DFT results

rev-vdW-DF2 predicts that out-diffusion of nitrogen at the stepped (211) surface of iridium (1.4 × 10¹⁴ N atoms/cm², migration from the most favorable site 2.15–4.3 Å deep to the most favorable one no deeper than 2.15 Å) has an overall activation barrier Ea (not ZPE-corrected) of 1.70 eV, a zero-point energy (ZPE) contribution to the activation barrier of -0.04 eV and a pre-exp. factor (300 °C) of 9.6e+12 s⁻¹.
ωB97M-V//ωB97X-D3(BJ) predicts that gaseous Fe(CO)4⁺ (doublet, cation of: tetracarbonyliron) (remark: a ground state's spin is unsure) has an E_elec(S = 3/2) − E_elec(S = 1/2) of -0.05 eV.
rev-vdW-DF2//r2SCAN+rVV10 predicts that the etch step (*Si)2(*SiF)Si• + XeF2(g) → (*Si)2(*SiF)SiF + XeF(g) (the dangling bond taking F from XeF2) on Si(100)-(2×1), with one F on each dimer atom (1.18 nm² cell) (remark: not checked against measurements) has a reactant adsorption energy (negative if bound) of -0.54 eV, an E(separated products) − E(separated reactants) of -2.87 eV, a ΔE_rxn from isolated reactants to adsorbed products (before desorption) of -2.98 eV and an energy required to desorb the volatile reaction product of 0.11 eV.
r2SCAN+rVV10 predicts that Te-substituted Pca2₁ HfO2, 3.12% of cation sites (no applied stress, one quasirandom Hf31TeO64 supercell, lowest-energy route found for polarity inversion of 32 f.u., path unconstrained) has a saddle-point volume per cation site of 33.05 Å3 and a calculated band gap (at the transition state) of 3.97 eV.
r2SCAN+rVV10 gives the reaction NH2* + Hthd → thd* + NH3 (Hthd = 2,2,6,6-tetramethyl-3,5-heptanedione (enol)) on non-crystalline Si3N4 with 4.3 surface NH2 and 4.3 surface NH per square nanometer (slab cell with a surface area of 2.33 nm²) (remark: not checked against measurements; its edge-sharing tetrahedra may be unusually reactive; one patch of a glass that a learned potential made; the slab has a lower form) a ΔE, separated reactants → separated products of -0.44 eV.
PBEsol predicts that S solute atom at the [1-10]-axis Σ11 symmetric tilt CSL boundary on the (113) plane of fcc Cu (1 solute atom per 0.85 nm²) (remark: only its sign in r2SCAN was checked against measurements) has a Rice-Wang change in work of separation per solute atom, solute at its most stable site on either fracture surface (negative if embrittling) of -2.04 eV.
G0W0@r2SCAN + r2SCAN relaxation energies gives a Cl interstitial in sinoite (Si2ON2) (remark: a lower state may be missing; the host's gap may be too narrow; not converged with the cell's size; not checked against measurements) a (+1/0) CTL above the VBM of 1.93 eV and a (0/-1) CTL above the VBM of 2.27 eV.
r2SCAN+rVV10 gives a shorted FeCAP made of (001)-oriented Pca21 HfO2 and Au(111) electrodes (single-domain slab with 8 cation planes, fcc gold strained to fit it, atomically abrupt interfaces, polarization measured from the cubic fluorite structure) (remark: not checked against measurements; an electrode reconstructed) an E⊥ in the film (normal to the film plane, negative if opposing P) of 0.2 MV/cm.
HISS gives low-density amorphous InGaZnO4 (5.53 g/cm³) containing one interstitial N2 molecule (next to a void, where at charge 0 it settles as molecular N2, both N atoms lacking metal bonds, Fermi level at the bottom of the conduction band, N2 gas as the reference state) (remark: a learned potential made the glass; not checked against measurements; without dispersion; one site in one model) a defect formation energy E^f[X^q] for q = 0 of 0.16 eV.
PBEsol on rescaled r2SCAN geometries gives an isolated [110] wire in vacuum, 0.66 nm in diameter, of cubic Al (space group Fm-3m, No. 225) (periodic cell of 6 atoms, current parallel to the wire, at 300 K) (remark: not checked against measurements) a ballistic conductance for a Fermi level shift of -0.2 eV of 7.05 G₀, a ballistic conductance for a Fermi level shift of -0.1 eV of 8.40 G₀, a ballistic conductance for a Fermi level shift of +0.1 eV of 9.97 G₀ and a ballistic conductance for a Fermi level shift of +0.2 eV of 9.35 G₀.
rev-vdW-DF2 predicts that the dissociation of Al(CH3CH(CH2)CH3)2(Me-amd)* into Al(CH3CH(CH2)CH3)(Me-amd)* and CH3CH(CH2)CH3* on Al/Ni-terminated NiAl(110) (Me-amd: N,N'-dimethylacetamidinate) (remark: this method puts whole depositions too far uphill) has a reaction energy at infinite separation of the adsorbed species of -0.18 eV.
LAK on r2SCAN geometries predicts that an O atom (bonded to 3 In and 1 Zn; 2.46 Å from the defect) at interstitial H (charge +1; as a hydroxyl; nearest metals Ga at 2.4 Å, In at 2.6 Å, In at 2.6 Å, In at 2.9 Å and Ga at 3.2 Å) in amorphous InGaZnO_x (In/Ga/Zn molar ratio 4/1/1) (remark: such values missed their lab check; a learned potential made the glass) has a C_Q(¹⁷O) of 1.78 MHz.